First-principles data

HISS predicts that interstitial H in amorphous InGaZnO4 (cooled at 3 K/ps) (168-atom sample no. 7, Fermi level at the conduction band minimum, against ½H2) (remark: a learned potential made the glass; not checked against measurements) has a defect formation energy at the lowest-energy site (q = -1, OH beside two trapped electrons) of -0.23 eV.
r2SCAN predicts that vacancy-mediated migration of Os in RuAl [Pm-3m] (on the Al sublattice, in a pair with one Al vacancy) (remark: this method missed its lab check; an upper bound; a lower path may be missing; the vacancy wasn't relaxed in its final electronic state) has an activation energy of diffusion at a fixed vacancy concentration of 3.74 eV.
RPBE//r2SCAN+rVV10 gives the removal of one surface atom as IrO2(g) on initially bare Ir(100), after adsorbing 10.2 O per nm² (1.18 nm² cell) (remark: not checked against measurements; a rebuilt layer, which a real surface needn't reach; an upper bound) a removal energy at the easiest site found, with any ligands taken from the surface of 2.90 eV.
DD-RSH-CAM gives P on Bi's site in BiSbTe3 [P2/m] (an ordered alloy) (remark: this method missed its lab check) a sole stable charge state of 0.00 e.
HSE06 ΔSCF on r2SCAN geometries predicts that an O atom (neighbours In at 2.06 Å (which has 6 O), In at 2.09 Å (5 O), In at 2.11 Å (6 O); 2.67 Å from the defect) at an O vacancy with one H 3.7 Å away (charge -1; as H on metal; the missing O was bonded to 3 In; the metals nearest to the vacant site are In at 1.9 Å, In at 2.0 Å, In at 2.4 Å, In at 2.7 Å and Zn at 4.0 Å) in amorphous In-Zn-O with In:Zn = 5:1 (remark: not checked against measurements; a learned potential made the glass; the structure isn't a minimum in HSE06; it may ionize in a larger cell; metals trap two of the electrons, and in HSE06 such forms are almost never as stable as charge +1; without the cell's charged background, about 0.2 eV higher per unit of positive charge) has an O 1s core-level binding energy shift relative to the O average in the defect-free film of -1.00 eV.
r2SCAN predicts that Cd on Zr's site in ZrSi2 [Cmcm] has a Bader charge on Cd of 0.46 e, a magnetic moment on the Cd atom of 0 μ_B, a defect relaxation volume of 6.6 Å³ and a shortest Cd-Si interatomic distance of 2.71 angstrom.
r2SCAN molecular dynamics gives one impact of a neutral 25 eV He atom on restructured a-Si<sub>3</sub>N<sub>4</sub> with NH<sub>2</sub> and NH (normal impact, aimed 0.1 Å from the top Si atom, perpendicular distances of the path 0.60 Å to H 0.7 Å above the top and 0.66 Å to N level with the top, slab temperature 0 K, depth zero at the host's highest atom, positive into the slab, negative above) (remark: one trajectory, not a mean; a learned potential made the glass) a kinetic energy of the target slab 95.1 fs into the simulation of 3.81 eV and a kinetic energy of the target slab 256.8 fs into the simulation of 4.15 eV.
rev-vdW-DF2 predicts that a bilayer of PtSSe (S-Pt-Se from the bottom) on HfS2 in AbC CaB stacking (sites lettered from the bottom, anions in capitals, strained to a common lattice) (remark: not checked against measurements; sensitive to the choice of valence shells) has a total energy relative to the AbC AbC-stacked bilayer of 95.27 meV per unit cell and a d<sub>int</sub> (distance between the layers' facing atomic planes) of 3.534 angstrom.